DFT results

Ag2AuSn4 (space group R-3m) (pressurized to 2.5 GPa) was studied in PBEsol, where its density of states within about 0.2 eV of the Fermi level equals 0.415 states/eV per atom.
Mn8N (space group Fm-3m) was studied in PBEsol+SOC (remark: doubtful), where its density of states within about 0.2 eV of the Fermi level equals 0.864 states/eV per atom, its largest spin moment on one atom equals 2.077 μB and its largest orbital moment on one atom, in size equals 0.013 μB.
MgTaPdAu (space group P4mm) was studied in HSE06, where its density of states within about 0.2 eV of the Fermi level equals 0.464 states/eV per atom and its mean Fermi velocity equals 6.941 10⁵ m/s.
VW3 (space group Immm) (-1.6% (010) biaxial strain) was studied in PBEsol, where its density of states within about 0.2 eV of the Fermi level equals 0.404 states/eV per atom, its mean Fermi velocity equals 7.223 10⁵ m/s, its energy relative to the unstrained cell equals 12.15 meV/atom and its mean in-plane stress, positive in tension equals -8.165 GPa.
LiInGe (space group F-43m) (on the lattice of LiInSn) was studied in WC+SOC, where its density of states within about 0.2 eV of the Fermi level equals 0.103 states/eV per atom.
Hf3B2N (space group P-3m1) (-2.4% uniaxial strain along [0001]) was studied in r2SCAN+SOC, where its density of states within about 0.2 eV of the Fermi level equals 0.251 states/eV per atom.
Within PBEsol, Y3Ni2Zn3 (space group P-62m) (in the unit cell of Y3Ni2Ag3) is found to have a density of states within about 0.2 eV of the Fermi level of 0.626 states/eV per atom.
Within r2SCAN+D3(BJ), Ag (space group Im-3m) is found to have a density of states within about 0.2 eV of the Fermi level of 0.269 states/eV per atom and a mean Fermi velocity of 14.42 10⁵ m/s.